{"compound": "Ir₂Rh₄Al₃Cd₃", "space_group": "Pmmm, orthorhombic", "method": "LDA", "D(E) averaged from about 0.4 eV below to about 0.4 eV above EF [states/eV per atom]": 0.430}
{"compound": "PdPt₃Si₄", "space_group": "Cc, monoclinic", "method": "PBEsol", "D(E) averaged from about 0.4 eV below to about 0.4 eV above EF [states/eV per atom]": 0.246, "energy relative to the ordered Pm structure [meV/atom]": -1.146}
{"compound": "NiTi", "space_group": "P31m, trigonal", "method": "PBEsol", "D(E) averaged from about 0.4 eV below to about 0.4 eV above EF [states/eV per atom]": 1.171, "largest on-site spin moment [Bohr magnetons]": 0.003}
{"compound": "Hf₇Co₆", "space_group": "R3̄m, rhombohedral", "method": "GAM", "D(E) averaged from about 0.4 eV below to about 0.4 eV above EF [states/eV per atom]": 1.122}
{"compound": "SrIr₂In₉", "space_group": "P6/mmm, hexagonal", "system": "+2.4% equibiaxial strain in (112̄0), other strain components zero", "method": "PBEsol", "D(E) averaged from about 0.4 eV below to about 0.4 eV above EF [states/eV per atom]": 0.342, "E_strain [meV/atom]": 11.51, "direction-averaged in-plane stress σip (positive for tension) [GPa]": 3.018}
{"compound": "Fe₂Ni₉As", "space_group": "P4/mmm, tetragonal", "system": "P = 5 GPa", "method": "LDA", "D(E) averaged from about 0.4 eV below to about 0.4 eV above EF [states/eV per atom]": 0.906, "near-EF spin polarization [%]": -43.66, "largest on-site spin moment [Bohr magnetons]": 2.800}
{"compound": "NiAg₇", "space_group": "Fm3̄m, cubic", "method": "HISS", "D(E) averaged from about 0.4 eV below to about 0.4 eV above EF [states/eV per atom]": 0.234}
{"compound": "Ca₃Mo₂O₇", "space_group": "I4/mmm, tetragonal", "method": "TASK", "D(E) averaged from about 0.4 eV below to about 0.4 eV above EF [states/eV per atom]": 0.368}
{"compound": "Ba₄Ru₂SO₇", "space_group": "C2/m, monoclinic", "method": "r²SCAN", "D(E) averaged from about 0.4 eV below to about 0.4 eV above EF [states/eV per atom]": 0.536}
{"compound": "Mo₅Ni₆Al", "space_group": "Immm, orthorhombic", "method": "HSE03", "D(E) averaged from about 0.4 eV below to about 0.4 eV above EF [states/eV per atom]": 0.719}
{"compound": "Ti₃Se₅", "space_group": "C2/c, monoclinic", "system": "+1.2% [010] uniaxial strain", "method": "GFN1-xTB (tight binding)", "D(E) averaged from about 0.4 eV below to about 0.4 eV above EF [states/eV per atom]": 2.406}
{"compound": "VSn₂PtS₈", "space_group": "P2/m, monoclinic", "method": "r2SCAN+rVV10", "D(E) averaged from about 0.4 eV below to about 0.4 eV above EF [states/eV per atom]": 0.277, "near-EF spin polarization [%]": 55.34, "largest on-site spin moment [Bohr magnetons]": 1.300}